{"compound": "Ga2AlP2Sb", "space_group": "Imm2", "system": "V(Ga)^{×} center (next to 4 P), under -2.25% of biaxial strain in the (001) plane ({001} on the underlying tetragonal axes), 30-atom cell, from the pure elements", "method": "MACE-MPA-0+D3(BJ) (machine-learned potential)", "formation energy [eV]": 2.85}